Sn2Pt2S7Se (space group P3m1) was studied in DFT-LDA (remark: doubtful: it includes the strain energy of another functional's geometry), where its enthalpy of formation equals -0.5 eV/atom.